Computed values

strontium lead hydride SrPbH4 (No. 187) by WC (remark: doubtful) → electronic DOS in a window of about ±0.2 eV centered on the Fermi energy 0.049 states/eV per atom
ZrHfO4 (P21/c), -2.25% uniaxial strain along [001], other dimensions held by MACE-MPA-0+D3(BJ) (machine-learned potential) → elastic strain energy 6.445 meV per atom, σ_uniaxial (tensile > 0) -7.147 GPa